First-principles data

Y2Pd3Al5 [Ibam] by DFT-r2SCAN → 4d orbital population per Y atom (occupied states) 2.1, centre of gravity of the occupied Y 4d states with respect to the Fermi energy -2.24 eV, 4d orbital population per Pd atom (occupied states) 9.3, centre of gravity of the occupied Pd 4d states with respect to the Fermi energy -3.96 eV, 3p orbital population per Al atom (occupied states) 2.2, centre of gravity of the occupied Al 3p states with respect to the Fermi energy -3.03 eV
Sc3Au2Ga4 [C2/m] by DFT-r2SCAN → 4p orbital population per Ga atom (occupied states) 2.6, centre of gravity of the occupied Ga 4p states with respect to the Fermi energy -3.41 eV
SrCdTc2O8 [I-4] by DFT-r2SCAN → 4d orbital population per Cd atom (occupied states) 9.9, Cd 4d-band center vs. VBM (occupied states) -8.74 eV, 4d orbital population per Tc atom (occupied states) 4.4, Tc 4d-band center vs. VBM (occupied states) -6.38 eV, 2p orbital population per O atom (occupied states) 4.8, O 2p-band center vs. VBM (occupied states) -4.76 eV
InNi2MnN [P4/mmm] by DFT-r2SCAN → 3d orbital population per Mn atom (occupied states) 5.6, centre of gravity of the occupied Mn 3d states with respect to the Fermi energy -3.16 eV, 3d orbital population per Ni atom (occupied states) 8.8, centre of gravity of the occupied Ni 3d states with respect to the Fermi energy -2.05 eV, 5s orbital population per In atom (occupied states) 1.3, centre of gravity of the occupied In 5s states with respect to the Fermi energy -7.13 eV
C10H6Br2Cl4CuN2 [C2/c] by r²SCAN+rVV10 → 1s orbital population per H atom (occupied states) 0.7, H 1s-band center vs. VBM (occupied states) -6.21 eV, 4p orbital population per Br atom (occupied states) 5.0, Br 4p-band center vs. VBM (occupied states) -2.34 eV, 3p orbital population per Cl atom (occupied states) 5.3, Cl 3p-band center vs. VBM (occupied states) -2.22 eV
PtNiCrV [Pmmm] by DFT-r2SCAN → 5d orbital population per Pt atom (occupied states) 8.9, centre of gravity of the occupied Pt 5d states with respect to the Fermi energy -4.30 eV
AuCeSiH [P-3m1] by DFT-r2SCAN → 5d orbital population per Ce atom (occupied states) 2.3, centre of gravity of the occupied Ce 5d states with respect to the Fermi energy -2.89 eV, 4f orbital population per Ce atom (occupied states) 1.2, centre of gravity of the occupied Ce 4f states with respect to the Fermi energy -0.34 eV, 5d orbital population per Au atom (occupied states) 9.5, centre of gravity of the occupied Au 5d states with respect to the Fermi energy -5.50 eV
RbKCdI4 [P21/m] by r²SCAN+rVV10 → 5p orbital population per I atom (occupied states) 5.6, I 5p-band center vs. VBM (occupied states) -1.14 eV
PtNi2Ta2 [P4/mbm] by DFT-r2SCAN → 5d orbital population per Ta atom (occupied states) 4.0, centre of gravity of the occupied Ta 5d states with respect to the Fermi energy -3.18 eV, 3d orbital population per Ni atom (occupied states) 8.7, centre of gravity of the occupied Ni 3d states with respect to the Fermi energy -2.86 eV, 5d orbital population per Pt atom (occupied states) 8.8, centre of gravity of the occupied Pt 5d states with respect to the Fermi energy -4.20 eV
Pd2NiSc3 [P4/mmm] by DFT-r2SCAN → 3d orbital population per Sc atom (occupied states) 1.8, centre of gravity of the occupied Sc 3d states with respect to the Fermi energy -2.36 eV, 3d orbital population per Ni atom (occupied states) 8.9, centre of gravity of the occupied Ni 3d states with respect to the Fermi energy -2.11 eV, 4d orbital population per Pd atom (occupied states) 9.3, centre of gravity of the occupied Pd 4d states with respect to the Fermi energy -3.72 eV
WCl6 [P-3m1] by r²SCAN+rVV10 → 5d orbital population per W atom (occupied states) 4.2, 3p orbital population per Cl atom (occupied states) 5.2, Cl 3p-band center vs. VBM (occupied states) -1.84 eV
Sn3CrBa4O12 [Im-3m] by r²SCAN+U → 5p orbital population per Ba atom (occupied states) 5.9, Ba 5p-band center vs. VBM (occupied states) -10.63 eV, 3d orbital population per Cr atom (occupied states) 4.0, Cr 3d-band center vs. VBM (occupied states) -2.89 eV, 5s orbital population per Sn atom (occupied states) 0.6, Sn 5s-band center vs. VBM (occupied states) -7.26 eV
bcc Cr by DFT-r2SCAN → 3d orbital population per Cr atom (occupied states) 5.0, centre of gravity of the occupied Cr 3d states with respect to the Fermi energy -2.59 eV
CuZrHfSi4 [Cmcm] by DFT-r2SCAN → 3p orbital population per Si atom (occupied states) 2.8, centre of gravity of the occupied Si 3p states with respect to the Fermi energy -3.65 eV
C7H11LaN10O6 [I212121] by r²SCAN+rVV10 → 5d orbital population per La atom (occupied states) 1.1, La 5d-band center vs. VBM (occupied states) -3.10 eV, 4f orbital population per La atom (occupied states) 0.2, La 4f-band center vs. VBM (occupied states) -2.04 eV, 2p orbital population per C atom (occupied states) 2.5, C 2p-band center vs. VBM (occupied states) -5.09 eV
RhNiTeO6 [P4_2nm] by r²SCAN+U → 5p orbital population per Te atom (occupied states) 1.3, Te 5p-band center vs. VBM (occupied states) -6.70 eV, 2p orbital population per O atom (occupied states) 5.0, O 2p-band center vs. VBM (occupied states) -3.99 eV
Ir2RuBa4O10 [Cmc2_1] by DFT-r2SCAN → 5p orbital population per Ba atom (occupied states) 5.9, Ba 5p-band center vs. VBM (occupied states) -12.27 eV, 4d orbital population per Ru atom (occupied states) 5.8, Ru 4d-band center vs. VBM (occupied states) -4.47 eV, 5d orbital population per Ir atom (occupied states) 6.8, Ir 5d-band center vs. VBM (occupied states) -3.70 eV
AgCeTlS3 [Cmcm] by r²SCAN+rVV10 → 4f orbital population per Ce atom (occupied states) 1.0, Ce 4f-band center vs. VBM (occupied states) -1.06 eV, 3p orbital population per S atom (occupied states) 4.5, S 3p-band center vs. VBM (occupied states) -2.24 eV
Co3ZnRb2F12 [P-1] by r²SCAN+U → 2p orbital population per F atom (occupied states) 5.7, F 2p-band center vs. VBM (occupied states) -4.10 eV
Pd6TiMg5 [Cmmm] by DFT-r2SCAN → 3d orbital population per Ti atom (occupied states) 2.8, centre of gravity of the occupied Ti 3d states with respect to the Fermi energy -2.36 eV, 4d orbital population per Pd atom (occupied states) 9.5, centre of gravity of the occupied Pd 4d states with respect to the Fermi energy -3.42 eV
CrAs2F [C2] by DFT-r2SCAN → 3d orbital population per Cr atom (occupied states) 4.5, centre of gravity of the occupied Cr 3d states with respect to the Fermi energy -2.45 eV, 4s orbital population per As atom (occupied states) 1.7, centre of gravity of the occupied As 4s states with respect to the Fermi energy -11.01 eV, 4p orbital population per As atom (occupied states) 3.3, centre of gravity of the occupied As 4p states with respect to the Fermi energy -3.14 eV
MoO2Cl2 [Pmm2] by r²SCAN+rVV10 → 4d orbital population per Mo atom (occupied states) 3.5, Mo 4d-band center vs. VBM (occupied states) -4.15 eV, 2p orbital population per O atom (occupied states) 4.6, O 2p-band center vs. VBM (occupied states) -3.23 eV, 3p orbital population per Cl atom (occupied states) 5.3, Cl 3p-band center vs. VBM (occupied states) -1.14 eV
švenekite (CaH4As2O8) by DFT-r2SCAN → 1s orbital population per H atom (occupied states) 0.3, H 1s-band center vs. VBM (occupied states) -6.42 eV, 4s orbital population per As atom (occupied states) 0.5, As 4s-band center vs. VBM (occupied states) -8.44 eV, 4p orbital population per As atom (occupied states) 1.2, As 4p-band center vs. VBM (occupied states) -4.40 eV
V2GdO4 [C2] by r²SCAN+U → 5d orbital population per Gd atom (occupied states) 1.2, Gd 5d-band center vs. VBM (occupied states) -5.07 eV, 4f orbital population per Gd atom (occupied states) 7.1, Gd 4f-band center vs. VBM (occupied states) -4.07 eV, 3d orbital population per V atom (occupied states) 3.3, V 3d-band center vs. VBM (occupied states) -1.90 eV